NbO10ScTi2Zn2 (Pbcm, No. 57) by r²SCAN → compression modulus 175 GPa
Al3CuSc2 (R-3m, No. 166) by r²SCAN → compression modulus 101 GPa
WMo2N3 (P4/mmm) by r²SCAN → compression modulus 347 GPa
CaFe4O12Sr5 (Amm2, No. 38) by r2SCAN+U → theoretical band gap Eg 2.3 eV
Ga4S20Sn3Ta3 (P1, No. 1) by r²SCAN → magnetic moment 0.0 Bohr magnetons per atom
CsLa3SnTe3 (P2/m, No. 10) by r2SCAN+rVV10 → magnetic moment 0.0 Bohr magnetons per atom
Ba2FeTaO6 (Fm-3m), (100) surface by r2SCAN+U → ionization potential (IP) 4.2 eV
GeTcTi (P-62m, No. 189) by r²SCAN → compression modulus 204 GPa
InTe6Zr3 (P-31m, No. 162) by r2SCAN+rVV10 → E_f -0.9 eV/atom
C2CaHfN2Zr2(01-18) surface (R3m, No. 160) by r²SCAN → r2SCAN E_ads(NH3, molecular) -0.76 eV
FeNiSn (Cmcm), (010) surface by r²SCAN → γ_surf 1.2 J/m^2
AlBe2CuTe4 (I-4, No. 82) by HSE06 → theoretical band gap Eg 2.4 eV
Cu2Pt3 (P3m1, No. 156) by r²SCAN → volume 14 A^3/atom
InMoO12P3(0001) surface (R-3, No. 148) by r²SCAN → γ_surf 0.7 J/m^2
CsGaSe2-mC64 (C2/c) by r2SCAN+rVV10 → compression modulus 28 GPa
O9RbTaY4 (P21/m, No. 11) by HSE06 → theoretical band gap Eg 5.2 eV
N3TaTh(010) surface (Pnma, No. 62) by r²SCAN → γ_surf 1.5 J/m^2
PrBO3 (Pnma) by r²SCAN → compression modulus 120 GPa
B2LuRh2(103) surface (I4/mmm, No. 139) by r²SCAN → γ_surf 1.8 J/m^2
Cl2S3Zn4(001) surface (I-4m2, No. 119), against: ZnS by r2SCAN+rVV10 → E_vac − E_VBM (semilocal DFT) 7.15 eV, semi-local DFT electron affinity (EA) 4.05 eV
Bi23MnPb2S3Se18TeTh(001) surface (P1, No. 1) by r2SCAN+rVV10 → γ_surf 0.2 J/m^2
Ba7Nb16O48Zn (Pm, No. 6) by r2SCANh → magnetic moment 0.0 Bohr magnetons per atom
CsRbHg (R3m) by r²SCAN → ρ 3.39 g/cm3, decomposition energy ΔEd (compound minus competing phases) 65 meV/atom, cohesive energy 0.74 eV/atom, electronic DOS g(EF) 0.43 per eV per atom
Al2CrTe4(0001) surface (P-3m1, No. 164) by r2SCAN+rVV10 → γ_surf 0.1 J/m^2
CdCu4Ge2O8Zn(12-1) surface (P2, No. 3) by r²SCAN → γ_surf 0.8 J/m^2
F8Ge2Sn (P21/c, No. 14) by r2SCAN+rVV10 → magnetic moment 0.0 Bohr magnetons per atom
AlGeLaTe (P-3m1, No. 164) by r2SCAN+rVV10 → magnetic moment 0.0 Bohr magnetons per atom
AlIrO8V2 (C2/m, No. 12) by r2SCAN+U → volume 12 A^3/atom
B8Hf5In2 (Immm, No. 71) by r²SCAN → volume 13 A^3/atom
Ca8PtGe15O40 (P2) by r2SCANh → magnetic moment 0.0 Bohr magnetons per atom
Zn19Zr19NbN40 (Cm), compare: mixture by BEEF-vdW against the same mixture relaxed again → ΔE vs. competing-phase mixture (BEEF-vdW) 36 meV/atom
Hf12O23 (P1) by SCAN → magnetic moment 0.0 Bohr magnetons per atom